DFT results

crystal, symmetry, case, functional, remark, result
amorphous InGaZnO4, -, "O atom (bonded to 2 In and 1 Zn; 3.45 Å from the defect) at interstitial H (charge +1; as a hydroxyl; nearest metals In at 2.5 Å, In at 2.7 Å, In at 2.7 Å, Ga at 2.7 Å and Ga at 2.8 Å)", LAK on r2SCAN geometries, such values missed their lab check; a learned potential made the glass, quadrupole coupling C_Q of ¹⁷O 5.17 MHz
(CH3)3CNH2 adsorbed on the Si-terminated Mo3Si(110) surface, -, -, detailed balance with unit sticking on optB88-vdW//rev-vdW-DF2, the same calculation in rev-vdW-DF2 missed its lab check on binding energies, log10 of the desorption rate constant in s⁻¹ (200 °C) 4.7; log10 of the desorption rate constant in s⁻¹ (300 °C) 6.9; log10 of the desorption rate constant in s⁻¹ (400 °C) 8.4
bare Mo(110) surface, -, "reaction C4H10O3P* + H2O → BuPO3H2 + OH* at a full inhibitor layer of butylphosphonic acid (bound by BuPO3H2 → PC4H10O3* + ½ H2; 5.9 per nm²), 1.54 nm² cell", optB88-vdW//r2SCAN+rVV10, r2SCAN+rVV10 missed its lab check on layers' densities and losses; a higher saddle may lie on the way; includes a rearrangement of the surface; other bonds change too, activation barrier (from the adsorbed state) 0.78 eV
"MeSO3H adsorbed on Ru(0001), with a quarter layer of O in hcp hollows (2×2)", -, "coverage 0.99 per nm², intact", r2SCAN+rVV10, "at best metastable, as a reacted form is lower in r2SCAN+rVV10", net Bader charge on the adsorbate 0.01 e; work function change on adsorption -0.08 eV
gas-phase reaction WO2Cl2 + H2O → WO2Cl(OH) + HCl, -, -, ωB97M(2)//PBE0-D3(BJ), not checked against measurements, reaction enthalpy at 298 K 18.1 kJ/mol
the gas-phase reaction Zr(NMe2)(OMe)3 → Zr(OMe)3 + NMe2, -, -, a collision-limit estimate on ωB97M(2)//PBE0-D3(BJ), not checked against measurements, log10 of an upper bound on the high-pressure rate constant in s⁻¹ (200 °C) -19.4; log10 of an upper bound on the high-pressure rate constant in s⁻¹ (300 °C) -12.5; log10 of an upper bound on the high-pressure rate constant in s⁻¹ (400 °C) -7.7
OSG (SiCOH) with one methyl group per three Si atoms (modeled as Si30C10O55H30), -, "reaction Si-CH3 + NH3 → Si-NH2 + CH4 of one molecule with one Si-CH3 bond, at one 1.83 Å bond picked as typical, with the attacked Si bonded to 3 O and 1 C, and the leaving C to 3 H and 1 Si at angles of 108°, 112° and 113° to the bond, before the molecule comes", r2SCAN+rVV10, the glass is a bond-switching model, Bader charge of the attacked Si 3.15 e; Bader charge of the leaving C -0.74 e
an isolated pair of neutral Fe and Ag atoms, -, "lowest electronic state found, relative to the separate atoms", scalar-relativistic CCSD(T), not checked against measurements, interaction energy (0.3 Å apart) 7854.6 eV; interaction energy (0.35 Å apart) 5279.8 eV; interaction energy (0.4 Å apart) 3672.4 eV; interaction energy (0.45 Å apart) 2637.7 eV; interaction energy (0.5 Å apart) 1944.5 eV; interaction energy (0.6 Å apart) 1035.0 eV
monoclinic (P21/c) ZrO2 with Al on 6.25% of the cation sites and compensating vacancies on 1.56% of the O sites, -, "clamped to the polar phase's (001) plane at +2% biaxial strain, in its own lowest orientation, one quasi-random Zr30Al2O63 cell", DFT (LDA), not checked against measurements, shortest edge of the pseudocubic cell 5.093 Å; middle edge of the pseudocubic cell 5.100 Å; longest edge of the pseudocubic cell 5.293 Å
Te_i (within the layer) in free-standing single-layer GaTe, -, -, rev-vdW-DF2, the same atoms are lower as another defect; not checked against measurements, formation energy when neutral (from solid Te) 1.29 eV; formation energy when neutral (Ga-rich) 1.87 eV; formation energy when neutral (Te-rich) 1.29 eV
TiN(111) with a complete O monolayer at the would-be N positions and 1/3 ML of H bound to O, -, "N atom (in C6H20N3Sn, which has no bond to the surface; bonded to H, 2 C and Sn; donating an H bond to O; one of 2 alike) of reacted Sn(NMe2)4 (split into C6H20N3Sn (with H2 from the slab, with no bond to the surface) and C2H7N (with H from the slab, with no bond to the surface)), coverage 1.08 per nm²", r2SCAN on r2SCAN+rVV10 geometries, an idealized termination; other products may be lower; the hole is probably overscreened in this small cell, "Bader charge of N (with the core hole, counting its charge) -1.22 e; adsorbate's gain of Bader electrons with the core hole (which overstates the charge transfer) 0.26"
NiSi2, "Fm-3m, no. 225", "Ni_i, in an open site, not as a dumbbell, lowest such form found", DFT-r2SCAN, -, relaxation volume (96-site supercell) 6.1 Å³; Bader charge of the interstitial Ni atom -0.13 e
wurtzite BeO, "P6_3mc, no. 186", C_O, DD-RSH-CAM, -, emission width at 300 K (electron capture at charge 0) 0.99 eV
ZnEt2 adsorbed on a free monolayer of WS2, -, "coverage 0.72 per nm², intact", r2SCAN+rVV10, -, net Bader charge on the adsorbate 0.00 e; vacuum level shift on adsorption -0.04 eV
gas-phase reaction Ge(OtBu)2 → Ge(OH)(OtBu) + Me2C=CH2, -, -, ωB97M-V//PBE0-D3(BJ), not checked against measurements, reaction enthalpy at 298 K 55.6 kJ/mol; Gibbs energy of reaction at 298 K and 1 bar 0.0 kJ/mol; Gibbs energy of reaction at 500 K and 1 bar -40 kJ/mol; Gibbs energy of reaction at 700 K and 1 bar -79 kJ/mol
Si(111):H with one H per top Si, -, "etch step (*Si)SiH3 + H2O(g) → *SiH + SiH3(OH)(g) (H2O breaking the last Si-Si back bond), 1.15 nm² cell", rev-vdW-DF2//r2SCAN+rVV10, r2SCAN+rVV10 missed its lab check on barriers, "activation barrier (from the adsorbed state) 1.36 eV; transition-state energy (relative to the separated reactants) 1.24 eV; reverse barrier (from the adsorbed products) 1.84 eV; overall barrier (largest rise from any state to a later one, desorption included) 1.36 eV"
HfO2 on Si(001), -, O atom (bonded to 3 Hf at 2.01 to 2.18 Å; 3.7 Å from the defect's centre; 3.1 Å into the amorphous HfO2 from the interface) at an O vacancy (charge +1; spin moment 1 μB; 0.9 Å into the amorphous HfO2 from the interface) in a stack, r2SCAN ΔSCF on HSE06 geometries, atoms' shifts narrowly missed their lab check; one small model of the interface; the mean of any spin-split line, core-level O 1s binding-energy shift (relative to the mean line inside the amorphous HfO2 without the defect) 0.27 eV
"Ce-substituted Pca2₁ ZrO2, 18.8% of cation sites", -, "stress-free, one quasi-random Zr26Ce6O64 cell, single domain, axis 1 the long one and 3 along the polarization as counted from fluorite", r2SCAN+rVV10, not checked against measurements, elastic constant C44 77 GPa; elastic constant C55 70 GPa; elastic constant C66 100 GPa
a-InZnO (In:Zn = 1:5), -, "O atom (neighbours Zn at 1.99 Å (which has 3 O), Zn at 2.03 Å (4 O), Zn at 2.06 Å (4 O), In at 2.24 Å (6 O); 2.49 Å from the defect) with the most spin in its sphere at interstitial H (charge 0; as H on metal; nearest metals Zn at 1.7 Å, Zn at 1.7 Å, In at 2.8 Å, Zn at 3.0 Å and In at 3.0 Å)", DFT-r2SCAN, a learned potential made the glass; the structure isn't a minimum in HSE06; this form is never the stable one in HSE06, isotropic ¹⁷O hyperfine coupling -21.0 MHz; principal ¹⁷O hyperfine value (smallest in size) 10.0 MHz; principal ¹⁷O hyperfine value (middle in size) 10.0 MHz; principal ¹⁷O hyperfine value (largest in size) -84.0 MHz
*CH3NHCH2CH2 → *CH3NHCH2CH + *H on the Ni/Si-terminated NiSi(111) facet, -, -, RPBE//rev-vdW-DF2, not checked against measurements, reaction energy (each species adsorbed separately) -0.14 eV
solid-to-gas transition 2 VOF3 → V2F6O2, -, "layered structure, space group P21/c, 4 formula units per primitive cell", PBE0-D4//rev-vdW-DF2, "the same calculation in rev-vdW-DF2 missed its lab check on differences between like compounds; the volume may be wrong, to judge by measurements", static sublimation energy (no vibrations) 85.9 kJ/mol; sublimation enthalpy at 298 K 81.4 kJ/mol
wet-etch step in which aqueous HF2⁻ breaks the Si-N bond of the SiCN cluster model Si(NH2)3-NHCH3, -, "3 further explicit waters, etchant at 1 mol/L, associative path", ωB97M-V/SMD//B3LYP-D4, this method missed its lab check; ωB97M-V's Si-N barriers are far below those from measured etch rates, gas-phase electronic part of the Gibbs energy barrier at 25 °C -9.8 kJ/mol; continuum solvation part of the Gibbs energy barrier at 25 °C -42.9 kJ/mol; zero-point part of the Gibbs energy barrier at 25 °C 25.1 kJ/mol; thermal enthalpy part of the Gibbs energy barrier at 25 °C -4.2 kJ/mol; entropic (-TΔS) part of the Gibbs energy barrier at 25 °C 61.0 kJ/mol
amorphous SiO2 surface with an OH density of 4.1 nm⁻², -, "bis(cyclopentadienyl)dimethylhafnium adsorbed on a full inhibitor layer of acetic acid (bound by AcOH + OH* → C2H3O2* + H2O; 3.4 per nm²), less one molecule per cell,, 1.45 nm² cell", HSE06-D3(BJ)//r2SCAN+rVV10, not checked against measurements; one patch of a glass that a learned potential made; the slab has a lower form, molecular adsorption energy (negative if bound) -0.85 eV
three-step thermal ALD of PtSi (PtF6/SiHCl3/H2) on the Si termination of PtSi(011) (axis convention b < a < c), -, "doses: 10 Pa for 2 s then 100 Pa for 10 s then 100 Pa for 10 s, with 5 s purges", a mean-field microkinetic model on optB88-vdW//rev-vdW-DF2 (worse than guessing on published processes), "this model missed its lab check; saturation is unsure, as dense layers rebuild the surface; no growth of PtSi; that may be false, as this functional puts deposition too far uphill; a gap in growth may be false, as a full layer can jam in the model", net Pt growth per cycle (200 °C) 0.00 atoms/nm²; net Si growth per cycle (200 °C) 0.00 atoms/nm²
monoclinic HfO2, P21/c, "interstitial Au, in its lowest form at each charge", DFT-r2SCAN, a doubtful state; not checked against measurements, "lowest principal value of the elastic dipole (positive if it expands the crystal) (charge -1, Fermi level at the valence band top) 10.1 eV; middle principal value of the elastic dipole (positive if it expands the crystal) (charge -1, Fermi level at the valence band top) 19.2 eV; highest principal value of the elastic dipole (positive if it expands the crystal) (charge -1, Fermi level at the valence band top) 24.1 eV"
C15 SrAl2, -, r2SCAN structure, r2SCAN with spin–orbit coupling + Boltzmann transport with a constant relaxation time, the same calculation in r2SCAN missed its lab check on Hall coefficients for a constant mean free path, ordinary weak-field Hall coefficient at 295 K (negative if electron-like) 2.38 ×10⁻¹⁰ m³/C
the reaction AlCpCl2* → AlCl2* + (Cp)* on Al-terminated θ-CuAl2(001), -, -, optB88-vdW//rev-vdW-DF2, the same calculation in rev-vdW-DF2 missed its lab check, activation barrier from the adsorbed reactant 0.34 eV; energy of the transition state relative to the gas-phase reactant -1.55 eV
SrAu2, "Imma, no. 74", "r2SCAN structure, axes a < b < c", r2SCAN with spin–orbit coupling + Boltzmann transport with a constant mean free path, not checked against measurements, "transverse orbital magnetoresistance Δρ/ρ (averaged over three axes, with field times mean free path at 100 T nm) 1.9 %; transverse orbital magnetoresistance Δρ/ρ (averaged over three axes, with field times mean free path at 1000 T nm) 46 %; longitudinal orbital magnetoresistance Δρ/ρ (averaged over three axes, with field times mean free path at 100 T nm) 0.72 %; longitudinal orbital magnetoresistance Δρ/ρ (averaged over three axes, with field times mean free path at 1000 T nm) 14 %"
W at the Σ11 (113)[1-10] symmetric tilt grain boundary in fcc Rh, -, "substituting for Rh 2.3 Å from the boundary plane, one solute atom per 0.84 nm²", DFT-r2SCAN, this method missed its lab check, segregation energy from a substitutional site in bulk Rh (negative if bound) -0.01 eV
a proton bound to N at the 180° domain wall on (10-10) in wurtzite AlN, -, "the zigzag inversion boundary IDB*, charge +1, one defect per 93 Å² of wall, wall moving held flat", r2SCAN on r2SCAN+rVV10 geometries, "not checked against measurements; the defect partly reverses its neighbours; uncorrected for its images' field, which can attract the wall", barrier for the wall to step through the defect (easier direction) 2.515 eV; barrier for the wall to step through the defect (harder direction) 3.261 eV; highest overall climb for the wall to pass the defect (easier direction) 3.667 eV; highest overall climb for the wall to pass the defect (harder direction) 3.708 eV
Nb(CH3)3Cl* → Nb(CH3)3* + Cl* on the Si-terminated NbSi2(10-12) surface, -, -, harmonic transition-state theory on rev-vdW-DF2, "this method missed its lab check on barriers; the barrier may be far too high, as the path may not begin at the reactant's lowest pose", log10 of the forward rate constant in s⁻¹ (200 °C) 7.9; log10 of the forward rate constant in s⁻¹ (300 °C) 8.7; log10 of the forward rate constant in s⁻¹ (400 °C) 9.3
electron-impact fragmentation of GeFBr2 gas into the cation GeBr2⁺ and the atomic anion F⁻, -, -, CCSD(T)//ωB97X-D3(BJ), not checked against measurements, thermochemical threshold energy at 0 K 9.59 eV